DFT results

Calculations on antipolar o-Hf0.75Zr0.25O2 (Pbca) with 6.25% La cation substitution compensated by 1.56% vacancies on the O sublattice (fully relaxed, single Hf23Zr7La2O63 SQS) with GGA-PBEsol (remark: not checked against measurements) yield a shortest edge length of the pseudo-cubic unit cell of 5.027 Å, a pseudocubic lattice parameter bpc, with apc ≤ bpc ≤ cpc of 5.096 Å and a largest pseudocubic lattice parameter of 5.254 Å.

Calculations on antipolar orthorhombic (Pbca) Hf0.5Zr0.5O2 with Se on 1.56% of the anion sites (fully relaxed, single Hf16Zr16O63Se SQS) with r²SCAN (remark: not checked against measurements) yield a shortest edge length of the pseudo-cubic unit cell of 5.052 Å, a pseudocubic lattice parameter bpc, with apc ≤ bpc ≤ cpc of 5.095 Å and a largest pseudocubic lattice parameter of 5.271 Å.

With DFT-LDA, we obtain for Hf0.5Zr0.5O2, tetragonal, S.G. P42/nmc, 12.5% of cation sites occupied by Ti (epitaxial constraint: polar phase (111), biaxial strain +2%, orientation of lowest energy for this phase, 1 SQS, Hf14Zr14Ti4O64) (remark: not checked against measurements; the tetragonal cell is distorted, and is tetragonal only on average) a shortest edge length of the pseudo-cubic unit cell of 5.001 Å, a pseudocubic lattice parameter bpc, with apc ≤ bpc ≤ cpc of 5.022 Å and a largest pseudocubic lattice parameter of 5.189 Å.

Calculations on polar orthorhombic (Pca21) HfO2 with Sc on 6.25% of the cation sites and compensating vacancies on 1.56% of the O sites (clamped to the polar phase's (111) plane at 0% biaxial strain, in its own lowest orientation, one quasi-random Hf30Sc2O63 cell) with DFT-LDA (remark: not checked against measurements) yield a shortest edge length of the pseudo-cubic unit cell of 4.982 Å, a pseudocubic lattice parameter bpc, with apc ≤ bpc ≤ cpc of 5.008 Å and a largest pseudocubic lattice parameter of 5.172 Å.

Calculations on ZrO2 + 6.25 at.% Sr + 6.25 at.% Mo (cation basis), orthorhombic Pbca, antipolar (fully relaxed, single Zr28Sr2Mo2O64 SQS) with r²SCAN+rVV10 (remark: not checked against measurements) yield a shortest edge length of the pseudo-cubic unit cell of 5.060 Å, a pseudocubic lattice parameter bpc, with apc ≤ bpc ≤ cpc of 5.112 Å and a largest pseudocubic lattice parameter of 5.267 Å.

With r²SCAN, we obtain for antipolar o-ZrO2 (Pbca) with 12.5% Gd cation substitution compensated by 3.12% vacancies on the O sublattice (epitaxial constraint: polar phase (001), biaxial strain +2%, orientation of lowest energy for this phase, 1 SQS, Zr28Gd4O62) (remark: not checked against measurements) a shortest edge length of the pseudo-cubic unit cell of 5.033 Å, a pseudocubic lattice parameter bpc, with apc ≤ bpc ≤ cpc of 5.224 Å and a largest pseudocubic lattice parameter of 5.415 Å.

With r²SCAN, we obtain for HfO2 in the orthorhombic Pbcn structure with 3.12% Sc and 3.12% P substitution on the cation sublattice (fully relaxed, single Hf30ScPO64 SQS) (remark: not checked against measurements) a shortest edge length of the pseudo-cubic unit cell of 4.896 Å, a pseudocubic lattice parameter bpc, with apc ≤ bpc ≤ cpc of 5.184 Å and a largest pseudocubic lattice parameter of 5.749 Å.

Calculations on P42/nmc tetragonal ZrO2, Al on 12.5% of cation sites, compensating O vacancies on 3.12% of O sites (epitaxial constraint: polar phase (111), biaxial strain -2%, orientation of lowest energy for this phase, 1 SQS, Zr28Al4O62) with r²SCAN+rVV10 (remark: not checked against measurements; the tetragonal cell is distorted, and is tetragonal only on average) yield a shortest edge length of the pseudo-cubic unit cell of 5.035 Å, a pseudocubic lattice parameter bpc, with apc ≤ bpc ≤ cpc of 5.074 Å and a largest pseudocubic lattice parameter of 5.156 Å.

Calculations on Hf0.5Zr0.5O2 in the tetragonal P42/nmc structure with Y replacing 6.25% of the cations and H replacing 3.12% of the anions (fully relaxed, single Hf15Zr15Y2O62H2 SQS) with r²SCAN+rVV10 (remark: not checked against measurements) yield a shortest edge length of the pseudo-cubic unit cell of 5.075 Å, a pseudocubic lattice parameter bpc, with apc ≤ bpc ≤ cpc of 5.086 Å and a largest pseudocubic lattice parameter of 5.182 Å.

With r²SCAN, we obtain for Se-for-anion substituted P42/nmc HfO2, 3.12% of the anion sites (no applied stress or strain, modeled with a Hf32O62Se2 cell) (remark: not checked against measurements; the tetragonal cell is distorted, and is tetragonal only on average) a shortest edge length of the pseudo-cubic unit cell of 5.127 Å, a pseudocubic lattice parameter bpc, with apc ≤ bpc ≤ cpc of 5.133 Å and a largest pseudocubic lattice parameter of 5.318 Å.

Calculations on antipolar o-HfO2 (Pbca) with 6.25% Mg cation substitution compensated by 3.12% vacancies on the O sublattice (epitaxial constraint: polar phase (001), biaxial strain -2%, orientation of lowest energy for this phase, 1 SQS, Hf30Mg2O62) with r²SCAN (remark: not checked against measurements) yield a shortest edge length of the pseudo-cubic unit cell of 4.934 Å, a pseudocubic lattice parameter bpc, with apc ≤ bpc ≤ cpc of 5.116 Å and a largest pseudocubic lattice parameter of 5.221 Å.

Calculations on Al-W co-doped m-HfO2 (P21/c), 6.25 cat% Al and 3.12 cat% W (fully relaxed, single Hf29Al2WO64 SQS) with r²SCAN (remark: not checked against measurements) yield a shortest edge length of the pseudo-cubic unit cell of 5.091 Å, a pseudocubic lattice parameter bpc, with apc ≤ bpc ≤ cpc of 5.127 Å and a largest pseudocubic lattice parameter of 5.309 Å.